Computed values

According to r²SCAN+rVV10, amorphous Si65Al21B14 oxide (remark: a learned potential made the glass; the cells have voids) has an ion-clamped dielectric constant of 2.22 and a total static dielectric constant of 4.16. According to r²SCAN+rVV10, melt-quenched amorphous 70TeO₂-20WO₃-10La₂O₃ (mol%) (remark: a learned potential made the glass) has an ion-clamped dielectric constant of 4.30 and a total static dielectric constant of 23.5.